Simulation summary

crystal; system; method; remark; result
hydroxylated anatase TiO2(001) at a terminal OH coverage of 4.7 nm⁻²; "surface Ti atom (bonded to 5 O, and to Br of the adsorbate; 1.6 Å below the adsorbate-free surface's top heavy atom; one of 4 alike) beside intact adsorbed HfBr4, adsorbed at an areal density of 0.78/nm²"; HSE06 ΔSCF on r2SCAN+rVV10 geometries; "its lab check passed, but had no case like this; the real surface's full reconstruction is left out; its calibration, in a metal, may not carry over; less sure, as electrons probably drifted into a level that the hole pulls down; less sure for a transition metal in a compound"; Ti 2p3/2 core-level binding energy (CLBE, from the surface's pre-adsorption vacuum level, aligned to one measured peak) 463.28 eV
TiSi2(001) (Strukturbericht C54, clean surface); "surface Ti atom (bonded to 8 Si, and to Cl of the adsorbate; 0.1 Å above the adsorbate-free surface's top heavy atom; one of 2 alike) beside reacted PCl3 (split into P (on Si and Ti) and 3 × Cl (on Ti)), adsorbed at an areal density of 0.64/nm²"; PBEsol ΔSCF on r2SCAN+rVV10 geometries; "its lab check passed, but had no case like this; the thin slab distorts; the surface is metastable, as it has a lower form; its calibration, in a metal, may not carry over; other products may be lower"; binding energy of the Ti 2p3/2 photoemission line (zero at the Fermi level, calibrated using one measured line) 454.17 eV
TiN(100) (clean surface); "surface Ti atom (bonded to 5 N, and to Cl of the adsorbate; 0.1 Å below the adsorbate-free surface's top heavy atom; one of 5 alike) beside the adsorbed product of the step SiCl3* → SiCl2* + Cl* (earlier: Si2Cl6 dissociates at its bond to SiCl3; SiCl3 = trichlorosilyl), adsorbed at an areal density of 0.86/nm²"; RPBE ΔSCF on r2SCAN+rVV10 geometries; "its lab check passed, but had no case like this; the program warned about the relaxation's electronic state; its calibration, in a metal, may not carry over; the product may have lower forms"; binding energy of the Ti 2p3/2 photoemission line (zero at the Fermi level, calibrated using one measured line) 454.88 eV
pristine titanium (0001) substrate; "surface Ti atom (bonded to 11 Ti, and to Mo and Cl of the adsorbate; 0.3 Å below the adsorbate-free surface's top heavy atom) beside the adsorbed product of the step MoCl5 → MoCl4* + Cl*, adsorbed at an areal density of 0.84/nm²"; r2SCAN ΔSCF on r2SCAN+rVV10 geometries; "its lab check passed, but had no case like this; the product may have lower forms"; "binding energy of the Ti 2p3/2 photoemission line (zero at the Fermi level, calibrated using one measured line) 453.38 eV; Ti 2p3/2 CLS relative to the substrate component -0.35 eV; initial-state part of BE(Ti 2p3/2) − BE(substrate Ti 2p3/2) -0.45 eV; Ti 2p3/2 XPS shift due to final-state effects, measured from the substrate's own peak 0.10 eV"
am-HfO2 with a surface OH concentration of 6.7 per nm²; Ti atom (bonded to 4 F, and to 2 O of the surface) of intact adsorbed TiF4, adsorbed at an areal density of 0.84/nm²; r2SCAN ΔSCF on r2SCAN+rVV10 geometries; "its lab check passed, but had no case like this; one small patch, and a learned potential made the glass; partly dissociated, with a bond stretched by over 18%; its calibration, in a metal, may not carry over; a bond of the surface opens; less sure, as electrons probably drifted into a level that the hole pulls down; less sure for a transition metal in a compound"; Ti 2p3/2 core-level binding energy (CLBE, from the surface's pre-adsorption vacuum level, aligned to one measured peak) 463.81 eV
Ti3AlC(001)–amorphous HfO2–Ti3AlC(001) junction; "Ti atom (bonded to 1 C at 2.12 Å, 4 Al at 2.80 to 3.05 Å and 4 Ti at 2.90 to 2.93 Å; 2.1 Å from the defect's centre; 4.1 Å into the electrode from the electrode's outer plane) at a C vacancy (2.0 Å into the electrode from the electrode's outer plane) in a stack"; LAK ΔSCF on r2SCAN geometries; "atoms' shifts narrowly missed their lab check; one small model of the interface; the stack's own moments are left out"; "Ti 2p3/2 CEBE (zero at EF, scale calibrated to one measured line) 453.98 eV; Ti 2p CLS vs. the average BE in the defect-free electrode interior -0.19 eV"